{"compound": "tetragonal CrZnAl₂", "space_group": "I4̄m2", "method": "PBEsol", "elastic stiffness c13 [GPa]": 65.65, "elastic stiffness c33 [GPa]": 273.7, "elastic stiffness c44 [GPa]": 104.5, "Hill-averaged Poisson ratio": 0.231, "vL (polycrystal) [km s⁻¹]": 6.950, "polycrystalline transverse sound velocity [km s⁻¹]": 4.109}
{"compound": "CaCoSn", "space_group": "P4/nmm", "method": "HSE06", "elastic stiffness c13 [GPa]": 26.88, "elastic stiffness c33 [GPa]": 87.28, "elastic stiffness c44 [GPa]": 19.74, "largest local spin magnetic moment μ_spin [μB]": 1.950, "Hill-averaged Poisson ratio": 0.254, "vL (polycrystal) [km s⁻¹]": 4.253}
{"compound": "rhombohedral GaAlB₃N₅", "space_group": "R3m", "method": "HSEsol", "elastic stiffness c13 [GPa]": 108.4, "elastic stiffness c33 [GPa]": 799.4, "elastic stiffness c44 [GPa]": 141.0, "Hill-averaged Poisson ratio": 0.245, "calculated Vickers hardness (empirical relation) [GPa]": 27.14, "vL (polycrystal) [km s⁻¹]": 11.11}
{"compound": "tetragonal ZrZnSn₂", "space_group": "P4/mmm", "method": "HSE06", "elastic stiffness c13 [GPa]": 71.41, "elastic stiffness c33 [GPa]": 128.2, "elastic stiffness c44 [GPa]": 35.51, "Hill-averaged Poisson ratio": 0.402}
{"compound": "ZrV3Ru4", "space_group": "P4/mmm", "method": "PBEsol", "elastic stiffness c13 [GPa]": 210.5, "elastic stiffness c33 [GPa]": 258.2, "elastic stiffness c44 [GPa]": 81.81, "largest local spin magnetic moment μ_spin [μB]": 1.077, "Hill-averaged Poisson ratio": 0.367, "vL (polycrystal) [km s⁻¹]": 5.866}
{"compound": "tetragonal Hf₂WPd", "space_group": "P4/mmm", "method": "HSE06", "elastic stiffness c13 [GPa]": 115.8, "elastic stiffness c33 [GPa]": 244.0, "elastic stiffness c44 [GPa]": 61.22, "Hill-averaged Poisson ratio": 0.339, "vL (polycrystal) [km s⁻¹]": 4.101, "polycrystalline transverse sound velocity [km s⁻¹]": 2.025}
{"compound": "trigonal CaCr₂As₂", "space_group": "P3̄m1", "method": "HSE06", "remark": "not the ground state", "elastic stiffness c13 [GPa]": 36.61, "elastic stiffness c33 [GPa]": 97.24, "elastic stiffness c44 [GPa]": 38.50, "largest local spin magnetic moment μ_spin [μB]": 3.830, "Hill-averaged Poisson ratio": 0.276, "vL (polycrystal) [km s⁻¹]": 4.863}
{"compound": "tetragonal Ag₂ZnCl₄", "space_group": "I4̄2m", "method": "HISS+SOC", "elastic stiffness c13 [GPa]": 13.15, "elastic stiffness c33 [GPa]": 17.30, "elastic stiffness c44 [GPa]": 5.51, "Hill-averaged Poisson ratio": 0.384, "vL (polycrystal) [km s⁻¹]": 2.301, "polycrystalline transverse sound velocity [km s⁻¹]": 0.999}
{"compound": "Li2CdPbBr6", "space_group": "R3", "method": "optB88-vdW", "elastic stiffness c13 [GPa]": 16.79, "elastic stiffness c33 [GPa]": 34.74, "elastic stiffness c44 [GPa]": 9.76, "Hill-averaged Poisson ratio": 0.330, "vL (polycrystal) [km s⁻¹]": 2.793, "polycrystalline transverse sound velocity [km s⁻¹]": 1.407}
{"compound": "ZrAu3", "space_group": "I4/mmm", "method": "PBEsol", "elastic stiffness c13 [GPa]": 162.8, "elastic stiffness c33 [GPa]": 193.5, "elastic stiffness c44 [GPa]": 84.28, "intraband plasma frequency ωp (isotropic average) [eV]": 5.163, "unscreened plasma energy in the basal plane [eV]": 5.503, "Drude ħω_p (c-axis component) [eV]": 4.405}
{"compound": "KLiCdS2", "space_group": "P3m1", "method": "PBEsol", "elastic stiffness c13 [GPa]": 21.02, "elastic stiffness c33 [GPa]": 58.17, "elastic stiffness c44 [GPa]": 21.56, "Hill-averaged Poisson ratio": 0.261, "vL (polycrystal) [km s⁻¹]": 4.431, "polycrystalline transverse sound velocity [km s⁻¹]": 2.521}
{"compound": "rhombohedral RbLiTlSb", "space_group": "R3m", "method": "PBEsol", "elastic stiffness c13 [GPa]": 10.84, "elastic stiffness c33 [GPa]": 22.22, "elastic stiffness c44 [GPa]": 8.79, "Hill-averaged Poisson ratio": 0.274, "vL (polycrystal) [km s⁻¹]": 2.421, "polycrystalline transverse sound velocity [km s⁻¹]": 1.350}
{"compound": "rhombohedral SbAlSe₃", "space_group": "R3m", "method": "rVV10", "elastic stiffness c13 [GPa]": 20.46, "elastic stiffness c33 [GPa]": 46.73, "elastic stiffness c44 [GPa]": 10.78, "Hill-averaged Poisson ratio": 0.350}
{"compound": "TiSi3C4", "space_group": "P3m1", "method": "PBEsol", "elastic stiffness c13 [GPa]": 84.55, "elastic stiffness c33 [GPa]": 450.5, "elastic stiffness c44 [GPa]": 36.42, "Hill-averaged Poisson ratio": 0.309, "vL (polycrystal) [km s⁻¹]": 9.736, "polycrystalline transverse sound velocity [km s⁻¹]": 5.114}
{"compound": "rhombohedral LiIrSe₂", "space_group": "R3̄m", "method": "PBEsol", "elastic stiffness c13 [GPa]": 35.51, "elastic stiffness c33 [GPa]": 56.35, "elastic stiffness c44 [GPa]": 14.62, "Hill-averaged Poisson ratio": 0.312, "vL (polycrystal) [km s⁻¹]": 3.419, "polycrystalline transverse sound velocity [km s⁻¹]": 1.789}
{"compound": "tetragonal Ag₂NiCu", "space_group": "P4/mmm", "method": "PBEsol", "elastic stiffness c13 [GPa]": 142.1, "elastic stiffness c33 [GPa]": 164.8, "elastic stiffness c44 [GPa]": 85.75, "intraband plasma frequency ωp (isotropic average) [eV]": 6.138, "unscreened plasma energy in the basal plane [eV]": 6.131, "Drude ħω_p (c-axis component) [eV]": 6.150}